First-principles data

[PBEsol] cubic FeSc₃N [Pm3̄m]: density of states within about 0.2 eV of the Fermi level = 0.977 states/eV per atom, spin polarisation near the Fermi level = -25.60 %, shear modulus (Hill average) = 64.84 GPa, Young's modulus (Hill average) = 162.8 GPa, elastic constant C11 = 190.9 GPa, elastic constant C12 = 70.87 GPa